hydrogen-terminated Si(001)-2×1 surface with SB steps in the non-rebonded configuration, reaction Si2H6(g) + H* → Si2H5* + H2(g) (exchange with a surface group; the molecule's Si atom gives one of its own H atoms to the leaving group, and takes the surface's) at a surface Si atom at a step's edge, 4.73 nm² cell
functional: RPBE//r²SCAN+rVV10
remark: not checked against measurements
reactant adsorption energy (negative if bound): 0.23 eV
energy of the separated products relative to the separated reactants: 0.39 eV
reaction energy to the adsorbed product state, referenced to the separated reactants, before desorption: 0.38 eV
product desorption energy: 0.00 eV

α-cristobalite SiO2(101) with 4.9 single silanols per nm², etch step (*O)3Si(CH3) + HCl(g) → (*O)3SiCl + CH4(g) (HCl replacing CH3), 1.63 nm² cell
functional: HSE06-D3(BJ)//r²SCAN+rVV10 with a CCSD(T) cluster correction
remark: not checked against measurements
E_ads of the reactant (negative if bound): -0.39 eV
ΔE_rxn with reactants and products at infinite separation: -0.85 eV
E(adsorbed products) − E(separated reactants): -1.00 eV
desorption energy of the gas-phase product: 0.15 eV